{"compound": "Y2RhGa3", "system": "(10-10)-oriented film, ~14 Å thick, indexed on the ordered crystal's axes, outermost Ga replaced by Pb", "method": "mBEEF", "work function [eV]": 3.3}
{"compound": "Zr2Sn", "space_group": "Pnma", "system": "(001) surface, 4.6 Å film", "method": "PBEsol", "work function [eV]": 4.3}
{"compound": "NiPt", "space_group": "I41/amd", "system": "(001) surface plane, 9.5 Å slab", "method": "PBEsol", "work function [eV]": 5.5}
{"compound": "SrIr2CuGa4", "space_group": "R-3m", "system": "(11-20) surface plane, 6.3 Å slab", "method": "vdW-DF-cx", "work function [eV]": 3.9}
{"compound": "hafnium disilicide (HfSi2)", "space_group": "P6222", "system": "(11-20) surface plane, 10.6 Å slab", "method": "MS-B86bl", "work function [eV]": 3.3, "observed": "HfSi2 (Cmcm): work function = 4.51 eV (298 K)"}
{"compound": "Ta2Te3", "system": "S_Te (site 2 of 3) in a sheet, 1 in every 18 substituted", "method": "PBEsol", "remark": "doubtful", "work function [eV]": 4.7}
{"compound": "GaAl2PAs2", "space_group": "Immm", "system": "(001) surface plane, 11.3 Å slab", "method": "PBEsol", "work function [eV]": 4.6}
{"compound": "AuAl", "space_group": "P4/nmm", "system": "(001) surface plane, 10.5 Å slab", "method": "r2SCAN+SOC", "remark": "doubtful", "work function [eV]": 4.3}